Formula	Symmetry	System	Theory	Remark	Diffusion activation energy at constant vacancy concentration [eV]
VN	P-6m2	Os migration by the vacancy mechanism, on N's site, paired with a vacancy of N	optB86b-vdW on r2SCAN geometries	the same calculation in r2SCAN missed its lab check	1.87
rhodium aluminide	Pm-3m	vacancy-mediated migration of lithium, substituting for Al, as a complex with a vacant Al site	optB86b-vdW on r2SCAN geometries	the same calculation in r2SCAN missed its lab check; may not be converged with the cell's size	2.26
Ta2AlC	P63/mmc	vacancy-mediated migration of magnesium, substituting for Al, as a complex with a vacant Al site	optB86b-vdW on r2SCAN geometries	the same calculation in r2SCAN missed its lab check	0.87
TaSi2	P6222	Hf migration by the vacancy mechanism, on Ta's site, paired with a vacancy of Ta	RPBE on r2SCAN geometries	the same calculation in r2SCAN missed its lab check; an upper bound	5.31
RuTi	Pm-3m	vacancy-mediated migration of silicon, substituting for Ru, as a complex with a vacant Ru site	optB86b-vdW on r2SCAN geometries	the same calculation in r2SCAN missed its lab check; a structure wasn't relaxed in its final electronic state; an upper bound	3.72
MoC	P-6m2	Ni migration by the vacancy mechanism, on C's site, paired with a vacancy of C	r2SCAN	this method missed its lab check	1.73
tantalum monocarbide	Fm-3m	vacancy-mediated migration of osmium, substituting for C, as a complex with a vacant C site	optB86b-vdW on r2SCAN geometries	the same calculation in r2SCAN missed its lab check	2.53
OsAl	Pm-3m	vacancy-mediated migration of rhenium, substituting for Al, as a complex with a vacant Al site	r2SCAN	this method missed its lab check	5.38
dimolybdenum carbide	Pbcn	vacancy-mediated migration of chromium, replacing molybdenum, paired with a molybdenum vacancy, with a < c < b	optB86b-vdW on r2SCAN geometries	the same calculation in r2SCAN missed its lab check	2.50
tungsten semicarbide	P-31m	vacancy-mediated migration of indium, substituting for W, as a complex with a vacant W site	PBEsol on r2SCAN geometries	the same calculation in r2SCAN missed its lab check	2.88
dinickel silicide	Pnma	vacancy-mediated migration of manganese, Ni-site species + V_Ni pair, cell setting with b < a < c	r2SCAN	this method missed its lab check	1.34
pentatitanium trisilicide	P63/mcm	vacancy-mediated migration of calcium, substituting for Ti, as a complex with a vacant Ti site	optB86b-vdW on r2SCAN geometries	the same calculation in r2SCAN missed its lab check; an upper bound	2.64
niobium disilicide	P6222	vacancy-mediated migration of cobalt, substituting for Nb, as a complex with a vacant Nb site	PBEsol on r2SCAN geometries	the same calculation in r2SCAN missed its lab check; an upper bound	4.46
trimolybdenum silicide	Pm-3n	vacancy-mediated migration of nickel, substituting for Mo, as a complex with a vacant Mo site	RPBE on r2SCAN geometries	the same calculation in r2SCAN missed its lab check; an upper bound	1.57
niobium trialuminide	I4/mmm	vacancy-mediated migration of sodium, substituting for Al, as a complex with a vacant Al site	r2SCAN	this method missed its lab check; an upper bound	1.52
ruthenium monosilicide	Pm-3m	vacancy-mediated migration of beryllium, substituting for Ru, as a complex with a vacant Ru site	PBEsol on r2SCAN geometries	the same calculation in r2SCAN missed its lab check; an upper bound	3.24
nickel monoaluminide	Pm-3m	vacancy-mediated migration of rhenium, substituting for Ni, as a complex with a vacant Ni site	optB86b-vdW on r2SCAN geometries	the same calculation in r2SCAN missed its lab check	3.34
HfB2	P6/mmm	Si migration by the vacancy mechanism, on Hf's site, paired with a vacancy of Hf	optB86b-vdW on r2SCAN geometries	the same calculation in r2SCAN missed its lab check; may not be converged with the cell's size	3.73
NbB2	P6/mmm	Ag migration by the vacancy mechanism, on Nb's site, paired with a vacancy of Nb	RPBE on r2SCAN geometries	the same calculation in r2SCAN missed its lab check; an upper bound	5.26
ScAl	Pm-3m	Li migration by the vacancy mechanism, on Sc's site, paired with a vacancy of Sc	RPBE on r2SCAN geometries	the same calculation in r2SCAN missed its lab check; the whole cell distorts, so it may depend on the cell's size; an upper bound	1.49
hafnium monocarbide	Fm-3m	vacancy-mediated migration of yttrium, substituting for Hf, as a complex with a vacant Hf site	PBEsol on r2SCAN geometries	the same calculation in r2SCAN missed its lab check; a lower path may be missing	4.38
trinickel silicide	Pm-3m	vacancy-mediated migration of sodium, substituting for Ni, as a complex with a vacant Ni site	optB86b-vdW on r2SCAN geometries	the same calculation in r2SCAN missed its lab check; an upper bound	0.72
copper dialuminide	I4/mcm	vacancy-mediated migration of calcium, substituting for Al, as a complex with a vacant Al site	RPBE on r2SCAN geometries	the same calculation in r2SCAN missed its lab check; an upper bound	0.44
tungsten disilicide	I4/mmm	vacancy-mediated migration of bismuth, substituting for Si, as a complex with a vacant Si site	r2SCAN	this method missed its lab check; may not be converged with the cell's size	-0.16